Simulation summary

wolframite-type MgMoO₄, Sc dopant on a Mo site, 1-in-4 replacement
functional: DFT-PBEsol
net spin magnetisation per cell: 3 μB
largest single-site spin moment (m_max): 0.627 μB

BaPb2I6 (R-3m), neutral I-on-Pb antisite, 36-atom cell
functional: DFT (LDA)
net spin magnetisation per cell: 1 μB
largest single-site spin moment (m_max): 0.202 μB

Sr₂LaInTe₄ (P2/m, no. 10), neutral Te vacancy (next to 1 In, 2 La and 3 Sr), 32-atom simulation cell
functional: DFT-r2SCAN
remark: doubtful: the moment doesn't fit the electron count, so bands are partly filled on this k-mesh
net spin magnetisation per cell: 0.669 μB
largest single-site spin moment (m_max): 0.095 μB

Y₂NiF₈ (C2/m, no. 12), neutral F vacancy (next to 1 Ni and 1 Y), 33-atom simulation cell
functional: PBEsol+U
net spin magnetisation per cell: 5 μB
largest single-site spin moment (m_max): 1.794 μB

Mn₇Fe (Fm3̄m, no. 225), neutral Fe-on-Mn antisite (next to 12 Mn), 32-atom simulation cell
functional: DFT-PBEsol
remark: doubtful
net spin magnetisation per cell: 2.068 μB

monoclinic CaGe₂O₅, Cu dopant on a Ge site (4-fold site), 1-in-8 replacement
functional: r2SCAN+D3(BJ)-ATM
net spin magnetisation per cell: 3 μB
largest single-site spin moment (m_max): 1.013 μB

Ba₂LaSbO₆ (C2/m, no. 12), N dopant on an O site (4-fold site), 1-in-24 replacement
functional: DFT-r2SCAN
net spin magnetisation per cell: 1 μB
largest single-site spin moment (m_max): 0.702 μB

Ag₂Cr₂SiS₆ (C2/m, no. 12), Br dopant on a S site (3-fold site), 1-in-18 replacement
functional: SCAN+rVV10
remark: not the ground state
net spin magnetisation per cell: 17 μB
largest single-site spin moment (m_max): 2.845 μB

Al₂SnWO₈ (Cm, no. 8), Sb dopant on a Sn site, 1-in-4 replacement
functional: PBEsol+SOC
net spin magnetisation per cell: 0.953 μB
largest single-site spin moment (m_max): 0.579 μB
largest single-atom μ_orb (magnitude): 0.129 μB

Zn₂BiVO₆ (P1̄, no. 2), As dopant on an O site (site 1 of 6), 1-in-24 replacement
functional: r2SCAN+D3(BJ)-ATM
net spin magnetisation per cell: 1 μB
largest single-site spin moment (m_max): 0.335 μB

Lu₄Zr₃O₁₂ (P1̄, no. 2), Sc dopant on a Zr site (site 2 of 2), 1-in-6 replacement
functional: r2SCAN+rVV10
net spin magnetisation per cell: 1 μB
largest single-site spin moment (m_max): 0.189 μB

Li₂In₂STe₃ (C2, no. 5), Bi dopant on a Te site (site 1 of 2), 1-in-12 replacement
functional: optB88-vdW
net spin magnetisation per cell: 1.001 μB
largest single-site spin moment (m_max): 0.449 μB